* Y₂MgRh₄Si₃ (P4̄m2, tetragonal): DFT-r2SCAN electrons per atom (filled shells, Y 4d) 2.0, band centre from the Fermi level (filled shells, Y 4d) -2.80 eV, electrons per atom (filled shells, Rh 4d) 8.5, band centre from the Fermi level (filled shells, Rh 4d) -3.10 eV, electrons per atom (filled shells, Si 3p) 2.9, band centre from the Fermi level (filled shells, Si 3p) -3.79 eV
* CsLiBr2 (P4/nmm): r²SCAN+rVV10 electron mass (in the ab plane) 0.36 m_e, electron mass (along c) 0.38 m_e
* Cs₂SeCl₄ (I4/mmm, tetragonal): r²SCAN+rVV10 mean Bader charge (Cs) 0.87 e, mean Bader charge (Se) 0.59 e, mean Bader charge (Cl) -0.58 e
* Zr₄SnTe₅ (C2/m, monoclinic): r²SCAN+rVV10 volume 28.8 Å³/atom
* C₉H₈ClN₉O₆ (P1̄, triclinic): DFT-HSE06 theoretical band gap 2.54 eV
* Ba2Eu2ZnPtO8 (Pnma): DFT-HSE06 theoretical least direct gap 2.81 eV
* C₁₂H₁₀Br₄ (P1̄, triclinic): r²SCAN+rVV10 elastic constant (C44) 6.8 GPa, elastic constant (C55) 5.7 GPa, elastic constant (C66) 4.3 GPa, elastic constant (C14) 0.7 GPa, elastic constant (C15) 0.2 GPa, elastic constant (C16) 0.0 GPa
* Y₂RuZn₁₆ (R3m, rhombohedral): DFT-r2SCAN permittivity at 633 nm (ε1) -7.3, permittivity at 633 nm (ε2) 22
* Rb₄RhO₄ (I4/m, tetragonal): DFT-r2SCAN formation energy -1.27 eV/atom
* CuGa₂Se₃S (P1, triclinic): DFT-r2SCAN field gradient Vzz (Cu) -2.18 ×10²¹ V/m², field gradient's asymmetry (Cu) 0.77, quadrupole coupling size (Cu) 11.6 MHz, highest NQR line (Cu) 6.34 MHz, field gradient Vzz (S) -9.49 ×10²¹ V/m², field gradient's asymmetry (S) 0.62
* Y₅Zn₂Ga (I4/mcm, tetragonal): DFT-r2SCAN states at the Fermi level per eV per atom of its element (Y 4d) 0.82, states at the Fermi level per eV per atom of its element (Zn 3d) 0.010, states at the Fermi level per eV per atom of its element (Ga 4s) 0.012, states at the Fermi level per eV per atom of its element (Ga 4p) 0.31
* Eu3TaAs3O (Pnma): DFT-HSE06 theoretical least direct gap 0.62 eV
* TaNiB₃ (Cmcm, orthorhombic): DFT-r2SCAN permittivity at 633 nm (ε1) 4.1, permittivity at 633 nm (ε2) 22
* MgZr₄C₂Bi (P6̄m2, hexagonal): DFT-r2SCAN absorption of a small sphere in water (400 to 700 nm) 19 μm²/μm³, absorption of a small sphere in water (700 to 1350 nm) 6.0 μm²/μm³
* CeFe₃B₂ (Cmmm, orthorhombic): DFT-r2SCAN reflectance (450 nm) 50 %, reflectance (550 nm) 54 %, reflectance (633 nm) 58 %, reflectance (650 nm) 58 %
* Hf₄AgAuN₂ (Amm2, orthorhombic): DFT-r2SCAN mean Bader basin volume (Hf) 13.9 Å³, mean Bader basin volume (Ag) 21.0 Å³, mean Bader basin volume (Au) 24.2 Å³, mean Bader basin volume (N) 11.7 Å³